HI2Sc [R3m]
functional: PET-OMat-S+D3(BJ) (machine-learned potential)
bulk modulus K: 30 GPa

As4Ga8N3Sb [P3m1]
functional: PET-MAD-S 1.6 (machine-learned potential)
bulk modulus K: 82 GPa

CGe3Sn2 [Imm2]
functional: GGA-PBEsol
bulk modulus K: 69 GPa

BiPSr2Zn [Cmc21]
functional: GGA-PBEsol
bulk modulus K: 41 GPa

Al5CuNi2Ti2 [P4/mbm]
functional: GGA-PBEsol
bulk modulus K: 135 GPa

AuGaS2 [R-3m]
functional: SevenNet-0 (machine-learned potential)
bulk modulus K: 58 GPa

GaIn6Mg5 [Immm]
functional: GGA-PBEsol
bulk modulus K: 46 GPa

HfZn8 [I4/mmm]
functional: GGA-PBEsol
bulk modulus K: 103 GPa

Hf3MgN5Zr [Cm]
functional: MACE-MPA-0 (machine-learned potential)
bulk modulus K: 232 GPa

MgPbSe2 [R3m]
functional: GGA-PBEsol
bulk modulus K: 57 GPa

ordered Ta0.75Nb0.25S2 [Immm]
functional: PET-OMAD-S (machine-learned potential)
remark: doubtful: the cell is unstable against strain in DFT
bulk modulus K: 118 GPa

GaH6K2Na [Fm-3m]
functional: PET-OMAD-S (machine-learned potential)
bulk modulus K: 25 GPa